Computed values

formula	space group	system	theory	result
HfO2 (hafnium oxide)	Pca2_1, No. 29	(010) slab, polar orthorhombic structure, axes b < c < a, 20.1 Å slab, with a stepped cut in a cell of 5.24 × 10.10 Å, for the Hf atom 1.00 Å below the outermost atom	DFT-r2SCAN	Bader effective charge Q 2.58 e; d_min(Hf-O) 1.932 Å
ZrSi2 (zirconium disilicide)	Cmcm, No. 63	(010) slab, C49-type, c < a < b, 22.3-Å slab, stepped surface, surface cell 3.67 Å × 7.37 Å, one face, Zr at a depth of 2.05 Å from the outermost atom	DFT-r2SCAN	Bader effective charge Q 1.44 e; d_min(Zr-Si) 2.711 Å